Simulation summary

At the PET-OMAD-S (machine-learned potential) level, PbSi7C8 (space group F-43m) shows a longitudinal sound speed in the polycrystalline material of 9.033 km s⁻¹, a transverse acoustic velocity vT in polycrystalline form of 5.443 km s⁻¹ and an elastic Debye temperature θD of 800.8 K.